Calculated properties

## Zr5Al3N [P63/mcm]
DFT (r2SCAN) results
average interband ε2 from 800 to 2500 nm: 33.2
average 700–1350 nm optical absorption per particle volume for a small spherical nanoparticle in water: 4.7 μm² per μm³
average 400–700 nm optical absorption per particle volume for a small spherical nanoparticle in water: 16.4 μm² per μm³

## Cr5Ga [Cmmm]
DFT (r2SCAN) results
net spin moment: 0.5 Bohr magnetons per atom

## Na2CuP [Cmcm]
r2SCAN+rVV10 results
frequency of the lowest Γ-point optical mode: 109 1/cm
frequency of the highest optical mode at the Γ point (LO–TO splitting included): 400 1/cm

## PSe2 [P2_1], temperature: 300, mass of: P, mass: 74.9
Boltzmann equation in r2SCAN+rVV10, with P's mass set to 74.9 results
directionally averaged κL at 300 K from the r2SCAN phonon BTE with one element's mass altered: 0.85 W/(m·K)
phonon thermal conductivity κph in the highest-κ direction at 300 K, from the Boltzmann equation with r2SCAN and a modified mass for one element: 1.14 W/(m·K)
lowest directional κL at 300 K (r2SCAN, phonon BTE, mass of one element altered): 0.64 W/(m·K)
ratio of maximum to minimum directional lattice thermal conductivity at 300 K from the Boltzmann transport equation with r2SCAN and an altered atomic mass for one element: 1.78
mean phonon thermal conductivity of the isotopically pure crystal at 300 K from the Boltzmann transport equation in r2SCAN, with the mass of one element altered: 0.86 W/(m·K)
average frequency-normalised phonon broadening at 300 K from Boltzmann transport in r2SCAN with a modified mass for one element: 1.50 %